First-principles data

According to r2SCAN+rVV10, TiF4 on α-cristobalite SiO2(101) with 2.4 trimethylsiloxy and 2.4 OH groups per nm² (coverage 0.61 per nm², intact) (remark: not checked against measurements; distant slab atoms move, so it may depend on the cell's size; one of several forms of this termination) has an adsorption energy (negative if bound) of -0.86 eV.